Calculated properties

We ran RPBE//rev-vdW-DF2 on H loss from SiH4* to give SiH3* and H* on the Si-terminated (111) facet of CoSi2 already carrying 5.4 Co adatoms per nm² (1.12 nm² cell) (remark: no saddle was found on the path) and found that its maximum of the proposed path's energy profile (separately adsorbed products set to zero) is 0.88 eV and its E_a,app along the proposed path (gas-phase reactant as reference) is -1.05 eV.